Simulation summary

InP(100)-(2×2), ending in P dimers with one H each, etch step *PH + HF(g) → F (on 2 In) + *PH-H (HF splitting its H-F bond), surface unit cell of 1.39 nm²
functional: r2SCAN+rVV10
length of the P–H bond formed in the reaction, in the product geometry: 1.42 Å